Ga4TeSe3 in P3m1, +0.75% uniaxial strain along [1-100]
functional: PBE+D4
hole eff. mass (directional harmonic avg.): 0.124 m_0